Calculations on the GaO4P (001) surface (#20) (terminated by half a layer of Ga, with O beneath, from the bulk band edges) with HSE06 hybrid DFT yield an ionization energy of 9.70 eV.
With r2SCAN meta-GGA, we obtain for the (110) surface of Al2WO6 (P42/mnm) (ending in O (out of 3 O) over 2 O (out of 3 O) and Al4W2O6) an outer atoms move out from slab middle (O) of 0.10 Å.
Calculations on Al on Sn's site in BaSnS3 (Pnma) with r2SCAN+rVV10 with HSE06 band edges yield a unpaired electrons (charge +1) of 0.00, a unpaired electrons (charge 0) of 1 and a unpaired electrons (charge -1) of 0.00.
With r2SCAN meta-GGA, we obtain for the MgO3Zr (11-20) surface (#161) (terminated by half a layer of O, with O, half a layer of O and Mg2Zr2 beneath) a surface energy of 1.69 J/m2.
With r2SCAN meta-GGA, we obtain for the yavapaiite-type BaGeO8P2 (11-2) surface (O-terminated, with O and 2 O beneath) a filled surface states above valence top of 0.54 eV, an empty surface states below conduction bottom of 0.32 eV and a tensile surface stress averaged over directions of 1.4 N/m.
With r2SCAN+rVV10, we obtain for the (01-12) surface of K4CdCl6 (R-3c) (ending in half a plane of K over Cl) a surface energy of 0.35 J/m2.
With r2SCAN meta-GGA, we obtain for Pt(i) diffusion in TeZn (neutral) (remark: this method missed its lab check) a migration barrier (in all three dimensions) of 0.55 eV.
With r2SCAN meta-GGA, we obtain for the Ta (110) surface (#113) (terminated by 2 Ta, with 2 Ta and 4 Ta beneath) an outer atoms move out from slab middle (Ta) of -0.22 Å.
With r2SCAN with HSE06 band edges, we obtain for a substitutional fluorine impurity at the oxygen site in Li2O7W2 (#2) (atomic position 2i: 0.08, 0.71, 0.87) an emission width at 300 K (hole capture at charge 0) of 0.67 eV.
With HSE06 hybrid DFT, we obtain for a lanthanum–strontium defect pair (La(Hf)–Sr(Hf)) in baddeleyite-type HfO2 (remark: the host may rearrange around La_Hf–Sr_Hf(-1)) a net spin moment (charge -1) of 0 μB.
With r2SCAN+rVV10, we obtain for the AgNb2PS10 (100) surface (#15) (S-terminated, with Ag beneath, from the bulk band edges) an ionization energy of 5.52 eV.
With HSE06 hybrid DFT, we obtain for the (01-12) surface of CaZr4(PO4)6 (R-3) (ending in P over O, from the bulk band edges) an ionization energy of 9.68 eV.
Calculations on the AlN2Sc3 (10-10) surface (#194) (terminated by 0.5 Al (out of ScAl), with Sc (out of ScN), N (out of ScN), ScAl0.5 (out of ScAl) and ScN beneath) with r2SCAN meta-GGA yield a surface energy of 1.38 J/m2.
Calculations on CdCl2 (#164) with r2SCAN+rVV10 yield an energy above hull of 0.0 meV/atom, a cohesive energy of 2.75 eV/atom and a density of 4.11 g/cm³. When CdCl2 (R-3m) is measured, the cohesive energy is 2.57 eV per atom (heats of formation) and the density is 4.047 g/cm³ (298 K, specific gravity).
Calculations on the neutral hafnium vacancy in HfO8Zr3 (#121) (Hf-rich) with r2SCAN meta-GGA (remark: ends as O on Hf's site beside a vacancy of O) yield a defect formation energy of 14.99 eV.
With r2SCAN+rVV10, we obtain for the cubic BaCl2 (111) surface (#225) (Cl-terminated, with Ba beneath) a tensile surface stress averaged over directions of 0.7 N/m.
With r2SCAN meta-GGA, we obtain for the Pd5Se (21-1) surface (#12) (Pd-terminated, with Pd3Se beneath) a surface energy of 0.85 J/m2.
With r2SCAN meta-GGA, we obtain for a self-trapped hole in CaAl2O4 (P21/m) a trapping energy of 0.69 eV, a level above valence band of 2.30 eV, a distortion energy of 1.61 eV and a hopping barrier of 0.09 eV.
Calculations on the (001) surface of Sr2YSbO6 (P21/c) (ending in O over 2 Sr, from the bulk band edges) with r2SCAN meta-GGA yield an electron affinity of -0.16 eV.
Calculations on the Al7Ca6O16 (211) surface (#220) (O-terminated, with CaO, O and Ca beneath and, on the other side, O-terminated, with O and Ca beneath) with r2SCAN meta-GGA yield a mean surface energy of 1.18 J/m² and a mean tensile surface stress averaged over directions of 0.4 N/m.
With r2SCAN+rVV10, we obtain for BeHN (#129) a volume of 7.1 Å³/atom.
With DD-RSH-CAM, we obtain for hydrogen in an interstitial position in In3O8P2 (#220) a transition level above valence band (+1/-1) of 4.23 eV and a transition level below conduction band (+1/-1) of 1.47 eV.
With r2SCAN meta-GGA, we obtain for the marcasite LiO2 (010) surface (O-terminated, with Li beneath, from the bulk band edges) an ionization energy of 5.63 eV.
Calculations on a substitutional lithium impurity at the magnesium site in Mg2SeTe (#8) (Wyck. 2a, frac. coords. 0.75 0 0.21) with r2SCAN+rVV10 with HSE06 band edges (remark: further charges may be stable) yield a zero phonon line (electron capture at charge 0) of 2.22 eV, a relaxation energy (electron capture at charge 0) of 0.69 eV, a mean phonon energy (electron capture at charge 0) of 22 meV, a lower bound on the Huang Rhys factor (electron capture at charge 0) of 30.6, a classical barrier to nonradiative capture (electron capture at charge 0) of 0.86 eV and an emission peak if radiative (electron capture at charge 0) of 1.53 eV.